Ca2Pt6ZnB (R-3m) was studied in DFT-r2SCAN, where its volume equals 18 Å³/atom.